Simulation summary

- Sc2O in P-3m1: DFT (r2SCAN) theoretical band gap 0.00 eV
- TiMoSiC3 in P3m1: hybrid DFT (HSE06) DOS within ~0.4 eV of EF 0.113 states/eV per atom
- Ge3N4 in P31c, V substituting for Ge (site 2 of 2), 1 in 12: DFT (PBEsol) substitution energy -0.72 eV
- Y6MnSn2 in P-62m: MACE-MPA-0 (machine-learned potential) formation energy from the elements -0.39 eV atom⁻¹
- RbBe4As3 in P4/mmm, neutral Be vacancy, 32-atom cell, from the pure elements: r2SCAN+D3(BJ)-ATM (remark: doubtful) E_form 1.10 eV
- MgMn4ZnSe6 in Amm2: SevenNet-0 (machine-learned potential) frequency of the highest optical mode at Γ in the computed cell 255.4 1/cm
- TiNi4P2(001) slab in P42/mnm, 8.8 Å thick: HISS E_vac − EF 4.85 eV
- Zn3GeTe2F6 in C2, neutral O in an interstitial position, 36-atom host supercell: HSEsol theoretical largest spacing between adjacent energy levels near the Fermi level 2.670 eV, theoretical energy gap between occupied and unoccupied states 2.670 eV